Computed values

[r2SCAN] Ge2Hf2Zn [C2/m]: reflectance at 450 nm = 49 %, reflectance at 550 nm = 52 %, reflectance at 633 nm = 52 %, reflectance at 650 nm = 52 %